Computed values

TiRu2P2 (I4/mmm) was studied in r2SCAN, where its E_form equals -0.7 eV per atom. NiAl2 (P-62m) was studied in HSE03, where its calculated band gap Eg equals 0.0 eV.